formula & symmetry & case & functional & remark & result \\
\hline
monoclinic Nb$_{2}$Se$_{6}$Ti & #12 & two-dimensional structure, thickness of 2 layers & LDA & - & electronic density of states near the Fermi level (within about 0.2 eV) 0.603 states/eV per atom \\
monoclinic La$_{3}$Ru$_{2}$Zn$_{9}$ & #12 & yttrium-for-lanthanum substitution (YLa) (17-fold site), sublattice concentration 1/6 & r2SCAN+D3(BJ) & - & ΔE$_{sub}$ -0.2 eV \\
La5Ga4Al & P4/mmm & neutral Ga vacancy (site 1 of 2), 40-atom cell, from the pure elements & MACE-MPA-0 (machine-learned potential) & - & ΔE$_{f}$ 1.3 eV \\
rhombohedral Fe$_{6}$Ge$_{4}$Zr & #166 & (0001)-oriented surface, 13.1 Å thin film & LDA & not the ground state & electron work function 4.9 eV \\
La5Sn2O12 & C2/m & neutral O vacancy (site 1 of 4), 38-atom cell & PBEsol & - & electronic density of states near the Fermi level (within about 0.4 eV) 0.000 states/eV per atom \\
rhombohedral AgInSe$_{2}$ & #166 & bismuth-for-selenium substitution (BiSe), sublattice concentration 1/26 & r2SCAN & doubtful: it includes the strain energy of another functional's geometry & ΔE$_{sub}$ 1.9 eV \\
Hf3VO8 & C2/m & neutral O vacancy (site 1 of 3), 36-atom cell, from the pure elements & r2SCAN & - & ΔE$_{f}$ 4.9 eV \\
InAlBSb3 & Cm & - & SevenNet-0 (machine-learned potential) & - & polycrystalline transverse sound velocity 1.498 km/s; θ$_{D}$ from the mean sound velocity 168.0 K \\
rhombohedral CoCuS$_{2}$ & #166 & (11-20)-oriented surface, 8.3 Å thin film & HISS & doubtful: it includes the strain energy of another functional's geometry & surface energy γ 1.0 J m-2 \\
trigonal AsBeHSr & #156 & (11-20)-oriented surface, 5.9 Å thin film & MS-B86bl & - & E$_{vac}$ − E$_{CBM}$ 2.6 eV \\
HfNbTi2O8 & Cmmm & - & SevenNet-l3i5 (machine-learned potential) & - & E$_{form}$ -3.0 eV/atom \\
orthorhombic CuGdO$_{3}$ & #62 & (100)-oriented surface, 12.5 Å thin film & r2SCAN & - & net magnetic moment μ 1.4 μB/atom \\
rhombohedral As$_{2}$CrLa & #166 & (11-20)-oriented surface, 8.0 Å thin film & GAM & doubtful: it includes the strain energy of another functional's geometry & surface energy γ 0.7 J m-2 \\
tetragonal BrOPu & #129 & - & PBEsol & doubtful & electronic density of states near the Fermi level (within about 0.2 eV) 2.022 states/eV per atom; spin polarization near the Fermi level 100 % \\
monoclinic Mn$_{3}$Rh$_{2}$Se$_{8}$ & #12 & molybdenum-for-manganese substitution (MoMn) (site 1 of 2), sublattice concentration 1/6 & r2SCAN & not the ground state & electronic density of states near the Fermi level (within about 0.4 eV) 0.295 states/eV per atom; spin polarization near the Fermi level 55.61 %; net spin magnetisation per cell 20.99 μB; maximum site-projected spin moment 4.457 μB \\
tetragonal CaCsP & #129 & neutral phosphorus vacancy (VP), relative to the pure elements, supercell of 48 atoms & r2SCAN & - & ΔE$_{f}$ 4.3 eV \\